First-principles data

When LaPtSb (F4̄3m) (temperature: 300) is calculated with Boltzmann equation in r2SCAN, the mean width of the phonons, as a share of their frequency, at 300 K by the Boltzmann equation in r2SCAN is 13.0 %.

We ran Boltzmann equation in r2SCAN on LiLuO₂ (I4₁/amd) (temperature: 300) and found that its mean width of the phonons, as a share of their frequency, at 300 K by the Boltzmann equation in r2SCAN is 22.7 %.

We ran Boltzmann equation in r2SCAN on CsLi₂PS₄ (I4̄2m) (temperature: 300) and found that its mean width of the phonons, as a share of their frequency, at 300 K by the Boltzmann equation in r2SCAN is 10.2 %.

We ran Boltzmann equation in r2SCAN on Ba₈O₁₄Zr₃ (P2/c) (temperature: 300) and found that its mean width of the phonons, as a share of their frequency, at 300 K by the Boltzmann equation in r2SCAN is 7.5 % and its share of the lattice thermal conductivity that is tunnelling between modes at 300 K by the Boltzmann equation in r2SCAN is 44 %.

When Ca₃Ga₂O₁₂Si₃ (Ia3̄d) is calculated with Boltzmann equation in r2SCAN, the mean width of the phonons, as a share of their frequency, at 300 K by the Boltzmann equation in r2SCAN is 1.1 %.